At the a constant relaxation time in r2SCAN with spin-orbit coupling level, CaSn4Te5 (I4/mmm) (temperature: 300, doping: 20) shows a thermopower at 300 K for electron doping of 10²⁰ cm⁻³ within the constant scattering time approximation of -78 μV/K and a constant-relaxation-time thermoelectric power for 10²⁰ holes/cm³ at 300 K of 72 μV/K.